Simulation summary

| Formula | Space group | System | Functional | Remark | Result |
|---|---|---|---|---|---|
| low-cristobalite SiO₂(101) (single-silanol coverage: 4.9 nm⁻²) | - | band of the O-H stretch of OH bonded to Si (one mode per cell) at the reacting site before the step O-SiMe3* + MoO2Cl2 → O-MoO2Cl* + SiMe3Cl (earlier: SiMe3(NMe2) binds at O-H and loses NMe2 as HNMe2), 1.6 nm² surface cell | PBEsol | not checked against measurements; rough, from few k-points | IR intensity per cell summed over both in-plane directions 250 km/mol |
| Si(100)-(2×1), with one F on each dimer atom | - | etch step ClF(g) → Cl (on the site's own Si) + F (on a further Si and a further Si), with the surface's Si-Si parted (the first reaction of ClF near the Si-Si dimer bond of (*Si)2(*SiF)SiF), 1.18 nm² cell | HSE06-D3(BJ)//r²SCAN+rVV10 | r2SCAN+rVV10 missed its lab check on barriers; another bond may react more easily | E_a (reverse) 4.06 eV |
| Si–Si bond oxidation in SiH(SiH₃)F-SiH₃ (Si cluster model) by aqueous ClO⁻ | - | microsolvated by 3 additional H2O, c(etchant) = 1 mol/L, oxidation in multiple steps | DLPNO-CCSD(T)/CBS//B3LYP-D4 plus ωB97M-V/SMD solvation | this method missed its lab check; only the oxidant's O transfer was searched, and its Cl transfer may be much faster | activation free energy at 25 °C (largest rise from the reactants or any earlier minimum) 39.6 kJ/mol; log10 of the Eyring rate constant per bond (s⁻¹) at 25 °C and 1 M etchant 5.9 |
| zero-bias MIM junction of FE Hf₀.₅Zr₀.₅O₂(001) (Pca2_1) with Mo(110) on both sides | - | 8 cation planes thick, ordered alloy, bcc Mo strained to fit the film, abrupt single-domain model, polarization counted from cubic fluorite, with Ti in place of all the outermost cations at its top interface, polarized toward the top interface | RPBE on r²SCAN+rVV10 geometries | not checked against measurements | n-type Schottky barrier shift at the top interface with respect to the stoichiometric case 0.65 eV |
| GaN (gallium nitride) | - | Ca–vacancy defect pair (Ca_Ga–Vac_N), most stable geometry for each charge state | r2SCAN | not checked against measurements | defect relaxation volume for q = 0 6.7 Å3; dE_f/dε for biaxial strain in the (001) plane, tension positive, q = 0 -163 meV/%; minimum ∂E_form/∂ε over orientations, uniaxial tension along [100] with lateral relaxation, charge state 0 -71 meV/%; rate of change of the formation energy with uniaxial-stress tensile strain along [100], q = 0, highest value over orientations -22 meV/% |
| hydrolytic cleavage of the Ge–O bond in a Ge(OH)₃-OSiH₃ cluster representing the oxide of SiGe in water | - | no added explicit water, 1 mol L⁻¹ etchant, direct reaction path bypassing any adduct | ωB97M-V/SMD//B3LYP-D4 | this method missed its lab check | activation free energy at 25 °C (largest rise from the reactants or any earlier minimum) 106.5 kJ/mol; per-bond log10 TST rate (rate in s⁻¹) in water alone at T = 25 °C -5.9 |
| 4H-silicon carbide | P6₃mc | Cl–Ti defect pair (Cl_C–Ti_Si), 4H polytype, charge +2, spin 1/2, on the quasi-cubic site of C and the quasi-cubic site of Si, about Cs symmetry, nucleus: Cl with 3 Si at 2.28 to 2.31 Å and 1 Ti at 2.42 Å, part of the defect, 2.42 Å from the atom with the most spin | PBEsol on HSE06 geometries | rough, as it's sensitive to the k-mesh; the isotropic part lacks core polarization; in a test radical the isotropic part was over 25% off the all-electron value | isotropic part of the ³⁵Cl hyperfine interaction 11.0 MHz; anisotropic ³⁵Cl hyperfine parameter b (A∥ = a + 2b) -0.19 MHz |
| In₂O₃ in the amorphous phase | - | O atom (bonded to 4 In; 2.53 Å from the defect) at interstitial H (charge -1; as a hydroxyl; nearest metals In at 2.5 Å, In at 2.6 Å, In at 2.7 Å, In at 2.8 Å and In at 2.9 Å) | LAK on r²SCAN geometries | such values missed their lab check; a learned potential made the glass; it may ionize in a larger cell; metals trap two of the electrons, and in HSE06 such forms are almost never as stable as charge +1; includes a lasting rearrangement of the glass; the sign means little, as η is near 1 | C_Q (e²qQ/h) of ¹⁷O -2.31 MHz |
| VSi₂ (vanadium disilicide) | P6₂22 | antisite disorder, S = 0.50, where S = 1 is full order and S = 0 a random alloy, magnetic moments started ferromagnetic | r²SCAN on PBEsol geometries | the lattice partly rebuilt itself on relaxing; a cell changed shape, which a film might not allow; this functional tends to overestimate metals' moments | density of states at the Fermi level 0.48 states/(eV atom); per-atom energy increase over the pristine crystal 0.365 eV/atom |
| Mo (molybdenum) | Im3̄m | F-H pair (F off-centre on a vacant Mo site and interstitial H), supercell of 108 sites, d(F–H) = 2.37 Å, no host neighbors in common, CN(F–Mo) = 5, CN(H–Mo) = 3 | PBEsol on rescaled r²SCAN geometries | not checked against measurements; may include binding to the vacancy beside F; the interaction reaches far, so further shells and periodic images may matter | binding energy of the complex (positive if association is favoured) 0.994 eV |
| amorphous In-Ga-O with In:Ga = 3:1 | - | In atom (neighbours O at 2.13, 2.16, 2.19, 2.21 and 2.28 Å; H at 1.97 Å; nearest metal In at 3.23 Å; 1.97 Å from the defect) at an O vacancy holding one H (charge +1; as H on metal; the missing O was bonded to 4 In; nearest metals In at 2.2 Å, In at 2.3 Å, In at 2.3 Å, In at 2.4 Å and In at 3.6 Å) | r2SCAN | such values missed their lab check, which had only other elements; a learned potential made the glass; the sign means little, as η is near 1 | C_Q(¹¹⁵In) -104 MHz; quadrupolar asymmetry parameter η_Q 0.90 |
| Ge dangling bond (backed by three Si) with added Cl near the interface of SiO2 on relaxed Si0.75Ge0.25(001) | - | located in Si₀.₇₅Ge₀.₂₅, interface 2 at a distance of 0.6 Å | HSE06 | one site in one model; the site was built around H, so may be tight; a lower structure may be missing; not checked against measurements | binding energy with respect to atomic Cl (positive = exothermic binding), q = 0 → 0 3.08 eV; chlorine binding energy referenced to the free atom (Fermi energy at the Si₀.₇₅Ge₀.₂₅ valence-band maximum, positive if favourable) 3.08 eV; energy released on binding a free Cl atom with the Fermi level in the middle of the Si₀.₇₅Ge₀.₂₅ band gap 2.89 eV; Cl binding energy E_b (free-atom reference, positive if bound, E_F at the Si₀.₇₅Ge₀.₂₅ CBM) 2.39 eV |
| amorphous Ga-Zn-O with Ga:Zn = 5:1 | - | O atom (bonded to 3 Ga at 1.85 to 2.05 Å), sample 5, generated by quenching, no defect introduced | LAK on r²SCAN geometries | such values missed their lab check; a learned potential made the glass | C_Q (e²qQ/h) of ¹⁷O 5.48 MHz |
| Zn₄SeS₃ | P4̄3m | Br replacing Se (Br_Se), ordered alloy | HSE06 | this method missed its lab check | most positive thermodynamically stable charge state 1 e; lowest stable defect charge state 0.00 e |
| amorphous Ga-Zn-O with Ga:Zn = 1:2 | - | Zn atom (bonded to 4 O; to 3 O without the defect; 2.75 Å from the defect) at interstitial H (charge +1; as a hydroxyl; nearest metals Zn at 2.3 Å, Zn at 2.4 Å, Ga at 2.5 Å, Zn at 2.8 Å and Zn at 3.0 Å) | LAK on r²SCAN geometries | such values missed their lab check; a learned potential made the glass | ⁶⁷Zn quadrupolar coupling constant C_Q 40.8 MHz |
| AlN (aluminum nitride) | - | interstitial Co (Coᵢ), 1 × 10^20 defects per cm^3, each with charge +1 and 2 unpaired electrons, no phonon scattering by free carriers | r²SCAN + T-matrix and Boltzmann transport | this method missed its lab check on dopants that give free carriers; the defect's scattering is probably a little low; leaves out scattering by the defect's spin or reorientation | lattice thermal conductivity perpendicular to the c axis at room temperature 159 W/m-K; lattice contribution to the thermal conductivity in the c direction at room temperature 148 W/m-K |